{"compound": "Sr4Li3AgTe4F4", "space_group": "I-42m", "system": "-1% uniaxial strain along [110]", "method": "PBEsol", "calculated Eg^dir [eV]": 2.353}
{"compound": "O8SSeTe2", "space_group": "Cm", "system": "[010] axis strained uniaxially by +1%", "method": "evGW0@r²SCAN", "calculated Eg^dir [eV]": 4.808}
{"compound": "GeSSe3Sn", "space_group": "P21/m", "system": "under biaxial strain of +1.5% in the (100) plane", "method": "HSE06+D3", "calculated Eg^dir [eV]": 1.208, "elastic strain energy [meV per atom]": 5.039, "half-trace of the in-plane stress tensor (compression negative) [GPa]": 2.160}
{"compound": "AsSbSeTe2", "space_group": "R3m", "method": "B1WC", "remark": "doubtful", "calculated Eg^dir [eV]": 0.468}